formula & space group & functional & result \\
\hline
Ra3MgTa2O9 & P-3m1 & r²SCAN & mean Bader atomic volume of radium 23.7 Å3; mean Bader atomic volume of magnesium 5.0 Å3; mean Bader atomic volume of tantalum 9.1 Å3; mean Bader atomic volume of oxygen 13.3 Å3 \\
rhombohedral Mg$_{4}$HfNb$_{3}$N$_{8}$ & R$\bar{3}$m, No. 166 & r²SCAN & mean Bader atomic volume of magnesium 4.7 Å3; mean Bader atomic volume of hafnium 10.1 Å3; mean Bader atomic volume of niobium 10.4 Å3; mean Bader atomic volume of nitrogen 13.7 Å3 \\
monoclinic Ca$_{6}$Pd$_{3}$Ag & P2$_{1}$/m, No. 11 & r²SCAN & mean Bader atomic volume of calcium 17.5 Å3; mean Bader atomic volume of palladium 44.4 Å3; mean Bader atomic volume of silver 40.9 Å3 \\
trigonal BaScPd$_{2}$Ga$_{2}$ & P$\bar{3}$m1, No. 164 & r²SCAN & mean Bader atomic volume of barium 29.1 Å3; mean Bader atomic volume of scandium 11.2 Å3; mean Bader atomic volume of palladium 25.9 Å3; mean Bader atomic volume of gallium 20.5 Å3 \\